First-principles data

At the RPBE//rev-vdW-DF2 level, the H-transfer step from adsorbed BH2 to the Mo(110) surface, BH2* → BH* + H* shows an activation barrier relative to the adsorbed reactant of 0.38 eV.

At the PBE0-D3(BJ)/SMD//B3LYP-D4 with no outer waters and a literature proton hydration energy level, the reaction [Zn(CH2N5)(H2O)5]⁺ ⇌ [Zn(CH2N5)(OH)(H2O)2] + 2 H2O + H⁺ in aqueous solution (ligand, in any protonation state: 5-aminotetrazolate) (remark: the same calculation in ωB97M-V/SMD missed its lab check; the method's mean absolute error on like measurements is 4.1 log units) shows a pK_a at 25 °C of 8.0.

At the LAK + defect scattering theory level, a Li vacancy in LiAl in Fd-3m (remark: not checked against measurements; may not be converged with the cell's size) shows a specific residual resistivity (dilute limit) of 9.41 μΩ cm per at.%.

According to rev-vdW-DF2//r²SCAN+rVV10, the reaction OH(surface) + HF(g) → F(surface) + H2O(g) on reconstructed hydroxylated hexagonal La2O3(0001) (OH-terminated) with 7.5 OH/nm² replaced by F (1.20 nm² surface cell) (remark: not checked against measurements) has a mean reaction energy between zero coverage and this coverage of -0.78 eV and an average ΔE of reaction over the coverage range from 5.0 per nm² to the present coverage of -0.70 eV.

According to r²SCAN + T-matrix and Boltzmann transport, substitutional Re in Si (1×10²⁰ cm⁻³ of defects in the -1 charge state, neglecting phonon-carrier scattering) (remark: this method missed its lab check on dopants that give free carriers) has a reduction in lattice thermal conductivity at 300 K of 65 % and an increase in thermal resistivity at 300 K of 11 m K/kW.

According to DLPNO-CCSD(T)/CBS//B3LYP-D4 plus ωB97M-V/SMD solvation, aqueous Ge-Si scission with HF2⁻ as the etching species (GeH2(SiH3)-SiH3 cluster for SiGe) (reactants plus 3 explicit H2O, etchant conc. 1 M, direct non-adduct route) (remark: this method missed its lab check; ωB97M-V's barriers for Ge and SiGe are far above those from measured etch rates) has a Gibbs free energy barrier at 25 °C (largest rise from the reactants or any preceding minimum) of 178.2 kJ/mol and a common logarithm of the transition-state theory (TST) rate per bond per second in 1 molar etchant at 25 °C of -18.4.

At the CCSD(T)//PBE0-D3(BJ) level, the gas-phase reaction Al(dmap)I2 → Al(CH3N(CH2)CH2CH(CH3)O)I + HI (dmap: 1-dimethylamino-2-propoxide) (remark: not checked against measurements) shows a molar enthalpy of reaction at 298 K of 280.4 kJ/mol.

According to PBEsol ΔSCF on r²SCAN+rVV10 geometries, a surface Co atom (bonded to 7 Si, and to N of the adsorbate; 0.2 Å below the adsorbate-free surface's top heavy atom) beside intact adsorbed N2 on bare CoSi2(111), ending in a Si-Co-Si trilayer (coverage 0.91 per nm²) (remark: its lab check passed, but had no case like this; its calibration, in a metal, may not carry over) has a Co 2p3/2 core-level binding energy relative to E_F (calibrated against one experimental peak) of 778.73 eV.

According to r²SCAN+rVV10, a short-circuited Pd(111)/Hf0.5Zr0.5O2(001)/Pd(111) capacitor with a polar Pca2_1 film (8 cation planes thick, ordered alloy, fcc Pd strained to fit the film, abrupt single-domain model, polarization counted from cubic fluorite, at the interface that the polarization points away from) (remark: not checked against measurements; the electrode is strained by up to 5.4%) has an areal density of contacts between oxygen in the film and palladium in the electrode of 15.1 per nm², a shortest contact distance between film O and electrode Pd atoms of 2.14 angstrom, a ⟨d⟩ of O(film)–Pd(electrode) contacts of 2.16 angstrom, an areal density of contacts between hafnium in the film and palladium in the electrode of 7.6 per nm², a shortest contact distance between film Hf and electrode Pd atoms of 2.96 angstrom and a ⟨d⟩ of Hf(film)–Pd(electrode) contacts of 3.25 angstrom.

According to r²SCAN-D4/SMD//B3LYP-D4, the reaction Si(OH)3-SiH3 + HF (Si-Si cleavage, aqueous, Si cluster model) (3 additional explicit H₂O, etchant at 1 mol L⁻¹, alternative pathway (associative) rather than the lowest found) (remark: this method missed its lab check) has a Gibbs free energy barrier at 25 °C (largest rise from the reactants or any preceding minimum) of 72.9 kJ/mol.

According to r²SCAN+rVV10, a parallel bilayer of WS2 sliding from AbA BcB to AbA CaC stacking (under a vertical pressure of 4 GPa, sites lettered from the bottom, anions in capitals) (remark: this method missed its lab check) has a FK-model width of a shear domain boundary of 2.85 nm.

According to PBEsol, the band of the rock of CH3 bonded to Si (mixed with the antisymmetric Si-C stretch of CH3 bonded to Si; the 2nd highest in wavenumber of 3 such; 2 modes per cell) at the reacting site after the step N-H* + SiMe3Cl → N-SiMe3* + HCl on β-Si3N4(0001) covered with NH2 (6.0 nm⁻²) and NH (6.0 nm⁻²) (cell area 1.5 nm²) (remark: not checked against measurements; the product may have lower forms) has an infrared intensity I_⊥ (per cell, field perpendicular to the surface plane) of 9.4 km/mol.